Simulation summary

A random alloy of ZnV1.5Al0.5O4 (space group I41/a) was studied in r²SCAN+U, where its atomic volume equals 10.3 Å³ per atom.